- Lu,Ta-codoped polar orthorhombic Hf₀.₅Zr₀.₅O₂ (Pca2₁) with 6.25% Lu and 6.25% Ta on the cation sites, stress-free, one quasi-random Hf14Zr14Lu2Ta2O64 cell, uniform polarization reversal with the polar and spacer layers swapping roles: r²SCAN+rVV10 (remark: not checked against measurements; another path to the same state is lower) ΔEsw (switching barrier) 88.8 meV per formula unit
- Al₀.₈₃Sc₀.₁₇N in the wurtzite structure with 2.08% of its cations and 2.08% of its nitrogen atoms removed to form compensating vacancies, stress-free, one quasi-random Al39Sc8N47 cell, lowest unconstrained path found for polarization reversal in 48 formula units: HSE06 on r²SCAN+rVV10 geometries (remark: not checked against measurements) ΔEsw (switching barrier) 62.4 meV per formula unit